First-principles data

RPBE//r2SCAN+rVV10 gives monolayer MoS$_{2}$ with 0.7 S atoms per nm² each replaced by 2 O (1.40 nm² supercell) a shift of the vacuum level from the unmodified surface (against the potential deep in the slab) of 0.34 eV.
DD-RSH-CAM predicts that Sb incorporated on the Al sublattice in monoclinic Al$_{7}$BN$_{8}$ (space group Cm, monoclinic) (alloy with ordered site occupancy, 4b crystallographic site with 4 adjacent nitrogen atoms, 1.90 Å away on average) has a transition level above valence band (0/-2) of 5.00 eV and a transition level below conduction band (0/-2) of 0.91 eV.
DFT (r2SCAN) gives Ti hopping between interstitial positions in o-HfO$_{2}$ (space group Pca2$_{1}$, orthorhombic) (path: the lowest for long-range travel along one line, charge +2) (remark: depends on the cell's size; a change of spin could lower the barrier; the supercell may bias an open shell's anisotropy; not checked against measurements) a lowest principal value of the saddle's elastic dipole less the ground state's orientation average (positive if it expands the crystal) of -17.3 eV, a middle principal value of the saddle's elastic dipole less the ground state's orientation average (positive if it expands the crystal) of -4.0 eV and a highest principal value of the saddle's elastic dipole less the ground state's orientation average (positive if it expands the crystal) of 13.8 eV.
scalar-relativistic r2SCAN gives an isolated neutral Te–Ba atom pair (sign convention: + for a positive Ba end, state: lowest found) a dipole moment (0.8 Å apart) of -0.38 D, a dipole moment (0.9 Å apart) of 1.10 D, a dipole moment (1 Å apart) of 1.61 D, a dipole moment (1.1 Å apart) of 2.64 D, a dipole moment (1.2 Å apart) of 3.31 D and a dipole moment (1.3 Å apart) of 3.38 D.
ωB97M-V/SMD//B3LYP-D4 predicts that the aqueous cleavage of the In-O bond of In(OH)2(H2O)-OSn(OH)3 (a cluster model of an oxide of In, Ga, Zn or Sn, such as IGZO or ITO) by H3PO4 (3 further explicit waters, etchant at 1 mol/L, a path on which the metal first binds the new group) (remark: this method missed its lab check; includes the metal's uptake of water; the metal may hold too few waters; forms with a further bridge, which can be much lower, were left out) has a Gibbs energy of the reactant complex relative to the separated reactants (25 °C) of -78.7 kJ/mol, a Gibbs energy of the intermediate relative to the separated reactants (with the bond whole and a new group other than water on the metal, 25 °C) of -130.8 kJ/mol, a Gibbs energy of the second transition state relative to the separated reactants (In-O breaks, 25 °C) of -87.9 kJ/mol and a Gibbs energy of the product complex relative to the separated reactants (25 °C) of -90.0 kJ/mol.
r2SCAN-D4//ωB97X-D3(BJ) predicts that the gas-phase dissociation SiHMe(OEt) → SiMe(OEt) + H (remark: not checked against measurements) has a bond dissociation energy at 0 K of 2.49 eV.
transition-state theory on r2SCAN+rVV10 gives one HCl molecule in OSG (SiCOH) with a Si-CH$_{2}$-Si to Si-O-Si ratio of 1:3 (Si$_{32}$C$_{16}$O$_{48}$H$_{32}$ cell) (passing through a ring of 9 Si, 3 C and 6 O at one periodic cell's bottleneck, centred 0.81 Å from the nearest atom of the undisturbed structure, closest contact 1.61 Å between H of the gas and O of the glass) (remark: not checked against measurements; the glass is a bond-switching model; may hold only below about 10^4 Pa; the top is approximate, as no saddle converged; uncertain by an order of magnitude or more; a real film may be far more permeable) a log10 of the permeability in mol/(m s Pa) (that cell's, dilute gas, 25 °C) of -34.3.
DFT (r2SCAN) gives Ca on Ga's site next to a vacancy of N in wurtzite GaN (space group P63mc) (net spin 0 μB at charge +2 and 1 μB at charge +1) (remark: such energies were too low in their lab check) a vertical emission energy if radiative (electron capture at charge +2) of 1.19 eV and a vertical photoionization energy (hole release from charge +2) of 1.17 eV.
DFT (r2SCAN) gives orthorhombic Al$_{2}$Ca$_{3}$Ge$_{2}$ (space group Immm, orthorhombic) (lattice constants ordered as a < b < c) a lattice constant a of 4.107 Å, a lattice constant b of 4.568 Å and a lattice constant c of 18.511 Å.
HISS predicts that a Zr vacancy in monoclinic ordered Hf$_{0.5}$Zr$_{0.5}$O$_{2}$ (space group Pc, monoclinic) (N↑ − N↓ equivalent to 1 μB at q = -1 and 0 μB at q = -2) (remark: such values missed their lab check) has a relaxation energy (charge -1, from the geometry of charge -2) of 1.65 eV, a Huang Rhys factor (charge -1, from the geometry of charge -2) of 39, an effective phonon energy (charge -1, along the -1/-2 configuration coordinate) of 39 meV, a relaxation energy (charge -2, from the geometry of charge -1) of 1.71 eV, a Huang Rhys factor (charge -2, from the geometry of charge -1) of 38 and an effective phonon energy (charge -2, along the -1/-2 configuration coordinate) of 41 meV.
ωB97M-V//ωB97X-D3(BJ) predicts that the fragmentation of gas-phase TiCl$_{2}$(NH$_{2}$)$_{2}$⁺ to NH$_{2}$⁺ and neutral TiCl$_{2}$(NH$_{2}$) (remark: not checked against measurements; unsure, as CCSD(T) disagrees) has a dissociation energy at 0 K of 5.17 eV.
transition-state theory on r2SCAN+rVV10 predicts that the reaction Si-CH3 + H2S → Si-SH + CH4 of one molecule with one Si-CH3 bond in methylated silica glass (SiCOH) with three Si atoms for every two methyl groups (simulation cell Si$_{27}$C$_{18}$O$_{45}$H$_{54}$) (single site chosen for a low-energy transition state: bond length 1.83 Å, Si under attack with 3 O and 1 C neighbors, departing C with 3 H and 1 Si neighbors and angles to the bond of 111°, 111° and 111°) (remark: not checked against measurements; the glass is a bond-switching model; may be several orders of magnitude too high; no tunnelling or back reaction) has a log10 of the rate constant in s⁻¹ (once the molecule is beside the bond, 25 °C) of -24.0 and a log10 of the rate per bond in s⁻¹ (in equilibrium with the gas at 1 bar, 25 °C) of -29.1.
PBE0-D3(BJ)//ωB97X-D3(BJ) gives the gas-phase dissociative ionization e⁻ + ScEtCl2 → ScEtCl⁺ (rearranged) + Cl + 2 e⁻ (remark: not checked against measurements) a thermochemical threshold energy at 0 K of 11.45 eV.
harmonic transition-state theory on rev-vdW-DF2 gives the reaction Al(acac)* → Al* + acac* on Al-terminated θ-CuAl2(001) (acac: acetylacetonate) (remark: this method missed its lab check on barriers; the surface itself rearranges; DFT didn't follow the whole path) a log10 of the forward rate constant in s⁻¹ (200 °C) of 6.6, a log10 of the forward rate constant in s⁻¹ (300 °C) of 7.8, a log10 of the forward rate constant in s⁻¹ (400 °C) of 8.6 and a log10 of the backward rate constant in s⁻¹ (300 °C, per site at unit coverages) of 4.2.
harmonic transition-state theory on RPBE//rev-vdW-DF2 gives the reaction MoH2Cp2* → MoH2(Cp)* + (Cp)* on Mo(110) precovered with 11.4 O per nm² (supercell area of 1.75 nm²) (remark: the layer has a lower arrangement that the search missed; the barrier may be far too high, as the path may not begin at the reactant's lowest pose; may be too fast, as any rise to the separated fragments isn't counted; the reactant is unbound in this method, so this means little) a log10 of the forward rate constant in s⁻¹ (200 °C) of -8.9, a log10 of the forward rate constant in s⁻¹ (300 °C) of -4.9 and a log10 of the forward rate constant in s⁻¹ (400 °C) of -2.1.
HSE06 ΔSCF on r2SCAN+rVV10 geometries predicts that a surface Zr atom (bonded to 6 O, and to O of the adsorbate; 1.6 Å below the adsorbate-free surface's top heavy atom; one of 2 alike) beside intact adsorbed HCOOH on hydroxylated monoclinic ZrO2(-111), with 4.5 bridging OH per nm² (coverage 0.75 per nm²) (remark: its lab check passed, but had no case like this; at best metastable, as a reacted form is lower; a bond of the surface opens; less sure for a transition metal in a compound) has a core-level Zr 3d5/2 binding-energy shift (relative to the substrate's own line) of 0.23 eV.
DFT (r2SCAN) predicts that an In atom (bonded to 5 O and 1 H; to 5 O without the defect; 2.21 Å from the defect) at interstitial H (charge -1; as H on metal; nearest metals Ga at 1.6 Å, In at 2.2 Å, Zn at 3.5 Å, Zn at 3.8 Å and In at 4.0 Å) in low-density a-InGaZnO$_{4}$ model with ρ = 4.75 g·cm⁻³ (remark: such values missed their lab check, which had only other elements; a learned potential made the glass; usually not the lowest form at this charge) has a quadrupole coupling C_Q of ¹¹⁵In of 218 MHz and a field-gradient asymmetry η of 0.82.
RPBE gives Al-site Cl at the commensurate Al$_{3}$Sc(111)/TaN(0001) heterointerface, with TaN in the WC structure type and N-terminated (1 solute per 0.87 nm², 1:4 surface unit cell match, twist angle 0°, TaN strain -1.6% and -1.6%) (remark: not checked against measurements; an idealized interface, with no sites tried inside the TaN) a segregation energy from a substitutional site in bulk Al3Sc (negative if bound) (most stable site) of -0.88 eV.
r2SCAN-D4//ωB97X-D3(BJ) predicts that gaseous POCl2 (name: dichlorooxophosphorus) (remark: not checked against measurements) has a vertical ionization energy of 10.09 eV, an adiabatic ionization energy of 8.98 eV, a vertical electron affinity of 2.39 eV, an adiabatic electron affinity of 3.46 eV and an anion vertical detachment energy of 4.10 eV.
HSE06-D3//r2SCAN+rVV10 predicts that WF6 adsorbed on bare bixbyite In2O3(111) (coverage 0.56 per nm², reacted: split into WF5 (on In and O) and F (on In), 1 W-F bond opened) (remark: not checked against measurements; other products may be lower) has a reactive adsorption energy from the gas (negative if exothermic) of -3.41 eV.
ωB97M-V//ωB97X-D3(BJ) predicts that the gas-phase dissociative ionization e⁻ + Rh(C5Me5) → Rh + C5Me5⁺ + 2 e⁻ (remark: not checked against measurements; a ground state's spin is unsure; an atom's spin-orbit lowering may be too small) has a thermochemical threshold energy at 0 K of 9.90 eV.
harmonic transition-state theory on optB88-vdW//rev-vdW-DF2 gives the reaction cyclo[CH2CH2CH2CHCH]* → cyclo[CH2CH2CHCHCH]* + H* on Si-terminated MnP-type RhSi(011) (axes b < a < c) (remark: the same calculation in rev-vdW-DF2 missed its lab check on barriers) a log10 of the forward rate constant in s⁻¹ (200 °C) of 6.7, a log10 of the forward rate constant in s⁻¹ (300 °C) of 7.9, a log10 of the forward rate constant in s⁻¹ (400 °C) of 8.8, a log10 of the backward rate constant in s⁻¹ (300 °C, per site at unit coverages) of 7.8 and a log10 of the reaction probability per collision from the gas (300 °C) of -0.7.
DFT (r2SCAN) predicts that C incorporated on the Sb sublattice in cubic AlSb (space group F$\bar{4}$3m, cubic) (in the q = -1 charge state) has an on-site force constant of C (in any direction) of 12.9 eV/Å².
scalar-relativistic PBE0 gives an isolated pair of neutral N and Br atoms (lowest electronic state found, head-on collision, by centre-of-mass energy) (remark: not checked against measurements) a distance of closest approach (at 1 eV) of 1.388 Å, a distance of closest approach (at 3 eV) of 1.327 Å, a distance of closest approach (at 10 eV) of 1.202 Å, a distance of closest approach (at 30 eV) of 1.039 Å, a distance of closest approach (at 100 eV) of 0.824 Å and a distance of closest approach (at 300 eV) of 0.603 Å.